Computed values

| Compound | Symmetry | Case | Method | Calculated electronic band gap [eV] |
|---|---|---|---|---|
| Hf2GaC | P63/mmc | - | DFT-HSE06 | 0.0 |
| monoclinic Ge<sub>4</sub>C | #12 | (110) surface, thickness t = 7.2 Å | BEEF-vdW | 0.0 |
| trigonal AuPd<sub>2</sub>InSn<sub>2</sub> | #164 | (11-20) surface, thickness t = 4.6 Å | DFT-HSE06 | 0.0 |
| tetragonal Nb<sub>4</sub>MoGe<sub>3</sub> | #140 | (101) surface, thickness t = 11.3 Å | HISS | 0.0 |